DFT results

1. (101̄1) CoSn-type iron monostannide surface, a half layer of Fe termination above Sn: r2SCAN surface energy 1.22 J/m2
2. (100) CoNi₈ surface (space group I4/mmm), 3 Ni termination above CoNi₂: r2SCAN surface energy 2.55 J/m2
3. (101) Cd₂GeP₄ surface (space group Pnma), 2 Cd termination above P: r2SCAN surface energy 0.63 J/m2
4. (100) Ba₂Hf₃O₈ surface (space group C2/m), Ba termination above 4 O: r2SCAN surface energy 0.65 J/m2
5. (011̄2) η-Ti₃N₂ surface, Ti termination above N, Ti and N: r2SCAN surface energy 2.48 J/m2
6. (100) GaCrTeO₆ surface (space group P4₂nm), 3 O termination above GaCrTe: r2SCAN+U surface energy 1.53 J/m2
7. Er2Mg2Ru (space group I4/mmm), (001) surface, ending in Mg over Er: r2SCAN surface energy 0.81 J/m2
8. PdH2S4O14 (space group P21/c), (001) surface, ending in O over O and O: r2SCAN+rVV10 surface energy 0.31 J/m2
9. (001) B19′ ZrCu surface, Zr termination above Cu: r2SCAN surface energy 1.63 J/m2
10. (101̄0) CaNiAl₉ surface (space group P6₃/mmc), a half layer of Ca termination above Al: r2SCAN surface energy 1.02 J/m2
11. (100) Ca₃Ir₃Zn surface (space group Cmcm), Ca₃Ir₃Zn termination above Ca₃Ir₃Zn: r2SCAN surface energy 1.22 J/m2
12. Al2BiSb (space group I-42d), (110) surface, ending in Al2BiSb over Al2BiSb: r2SCAN+rVV10 surface energy 0.67 J/m2
13. (0001) 1T-zirconium disulfide surface, S termination above Zr: r2SCAN+rVV10 surface energy 0.15 J/m2
14. LiScF4 (space group I41/a), (101) surface, ending in F over F, Li and F: r2SCAN surface energy 0.77 J/m2
15. (111) C₈H₁₀BaN₂O₇ surface (space group C2/c), 2 H (out of CH₄O₂) termination above O, a half layer of H, CH₂O₂ (out of CH₄O₂) and H: r2SCAN+rVV10 surface energy 0.35 J/m2
16. (103) ZrNb₂C₂ surface (space group Immm), Nb termination above ZrC₂: r2SCAN surface energy 2.15 J/m2
17. (111) ZrAuZnSn surface (space group Pmmm), ZrAuZnSn termination above ZrAuZnSn: r2SCAN surface energy 1.15 J/m2
18. (101̄1) KCu₄As₂ surface (space group R3̄m), a half layer of K termination above Cu: r2SCAN surface energy 0.84 J/m2
19. (101) BaLaO surface (space group P4/nmm), La termination above O: r2SCAN+rVV10 surface energy 0.57 J/m2
20. (010) Li₂CoGeS₄ surface (space group Pc), LiCoS₂ termination above S: r2SCAN surface energy 0.48 J/m2
21. (100) scandium monocarbide surface (space group Pnma), Sc termination above Sc and 4 C: r2SCAN surface energy 2.03 J/m2
22. (100) orthorhombic strontium stannate surface (space group Pnma), O termination above SrSnO: r2SCAN surface energy 1.44 J/m2
23. (100) VTe₄ surface (space group P4/mcc), Te termination above Te and V: r2SCAN+rVV10 surface energy 0.38 J/m2
24. (101) Pd₂₁Ge₈ surface (space group I4₁/a), Pd termination above Pd₂Ge: r2SCAN surface energy 1.41 J/m2